DFT results

[DFT-LDA] Sn₄S₅Se₃ (space group Pm) (remark: doubtful: it includes the strain energy of another functional's geometry): formation energy per atom = -0.45 eV/atom
[PET-OMat-S (machine-learned potential)] Fe6Co4NiPd (space group I4/mmm): formation energy per atom = -0.01 eV/atom